## Sr2Cu2TeO6Br2 (space group P2_1/c, monoclinic)
r2SCAN results
percent change of axes for 1 percent of volume (a): 0.64
percent change of axes for 1 percent of volume (b): 0.08
percent change of axes for 1 percent of volume (c): 0.28

## CdP2 (space group Pna21)
r2SCAN results
percent change of axes for 1 percent of volume (a): 0.27
percent change of axes for 1 percent of volume (b): 0.35
percent change of axes for 1 percent of volume (c): 0.39

## wurtzite InAs
r2SCAN+rVV10 results
percent change of axes for 1 percent of volume (a): 0.34
percent change of axes for 1 percent of volume (c): 0.32

## BaPd (space group Cmcm, orthorhombic)
r2SCAN results
percent change of axes for 1 percent of volume (a): 0.30
percent change of axes for 1 percent of volume (b): 0.43
percent change of axes for 1 percent of volume (c): 0.27

## CuAu-ordered CuAlSe2
r2SCAN+rVV10 results
percent change of axes for 1 percent of volume (a): 0.08
percent change of axes for 1 percent of volume (c): 0.84

## ScRuP (space group P-62m, hexagonal)
r2SCAN results
percent change of axes for 1 percent of volume (a): 0.32
percent change of axes for 1 percent of volume (c): 0.35

## CrH2 (space group I4/mmm, tetragonal)
r2SCAN results
percent change of axes for 1 percent of volume (a): 0.33
percent change of axes for 1 percent of volume (c): 0.34

## LaBN2 (space group P-1, triclinic)
r2SCAN results
percent change of axes for 1 percent of volume (a): 0.34
percent change of axes for 1 percent of volume (b): 0.59
percent change of axes for 1 percent of volume (c): 0.23

## tetragonal SrHfO3 (space group I4/mcm)
r2SCAN results
percent change of axes for 1 percent of volume (a): 0.38
percent change of axes for 1 percent of volume (c): 0.23

## RhGa3 (space group P42/mnm)
r2SCAN results
percent change of axes for 1 percent of volume (a): 0.19
percent change of axes for 1 percent of volume (c): 0.63

## Ba3IrO7 (space group P4/mbm, tetragonal)
r2SCAN results
percent change of axes for 1 percent of volume (a): 0.42
percent change of axes for 1 percent of volume (c): 0.16

## Cu2CdSnSe2S2 (space group Fmm2, orthorhombic)
r2SCAN results
percent change of axes for 1 percent of volume (a): 0.30
percent change of axes for 1 percent of volume (b): 0.35
percent change of axes for 1 percent of volume (c): 0.35